SnCdS2 [R-3m] by PET-OMat-S (machine-learned potential) -> average volume per atom 23.0 A^3/atom
ZrCl, sheet, two layers, turned 180°, Cl over Zr by PBE+D2 (remark: doubtful) -> density of states within about 0.2 eV of the Fermi energy 0.243 states/eV per atom
PdAuSn4Bi4 [C2], 1 + 1 superlattice by DFT-r2SCAN -> average nearest-neighbor distance around Sn (CN = 4) 2.957 Å, average nearest-neighbor distance around Bi (CN = 4) 3.161 Å
orthorhombic Ta4GeSi7 [Imm2] by SevenNet-l3i5 (machine-learned potential) -> Debye temperature derived from elastic moduli 415.3 K
cubic V3Ni [Pm-3n] by MACE-MPA-0 (machine-learned potential) -> average volume per atom 12.6 A^3/atom
orthorhombic Pb2Sn2S2TeSe [Pmm2], periodic 2/2 multilayer by DFT-PBE -> mass density 6.371 g cm⁻³, ⟨dNN⟩ 2.898 Å, unit cell dimension a 4.282 Å, lattice constant b 6.154 Å, lattice parameter c 18.25 Å, average nearest-neighbor distance around Te (CN = 6) 3.179 Å
tetragonal Hf2GeSiO8 [I-4] by MACE-MPA-0 (machine-learned potential) -> G_Hill 96.48 GPa, VRH-averaged elastic modulus E 253.0 GPa, second-order elastic constant C11 411.3 GPa, second-order elastic constant C12 168.2 GPa, second-order elastic constant C13 140.2 GPa, second-order elastic constant C33 312.1 GPa
orthorhombic Fe2SiP [Pmc2_1] by DFT-PBEsol -> unit cell dimension a 2.829 Å, lattice constant b 5.887 Å, lattice parameter c 5.285 Å, mass density 6.443 g cm⁻³, ⟨dNN⟩ 2.243 Å, average nearest-neighbor distance around Fe (CN = 6) 2.284 Å
InGaTe2, sheet, 180°-twisted bilayer, Te-on-Te stacking by PBEsol+D4 (remark: doubtful) -> conduction band minimum below the vacuum level 3.90 eV
WTe2, sheet, two layers, turned 180°, Te over a hollow by HSE06@PBE (remark: doubtful: the step to a band edge, which was taken from another method's bands, may not hold here) -> valence band maximum below the vacuum level 4.80 eV
tetragonal WGeSi [I4mm] by DFT-PBEsol -> density of states within about 0.4 eV of the Fermi energy 0.196 states/eV per atom
Mg2RbAgF6 [P4/mmm], 1 + 1 superlattice by DFT-PBEsol -> directional harmonic mean hole mass ⟨1/mh*⟩⁻¹ 3.073 mₑ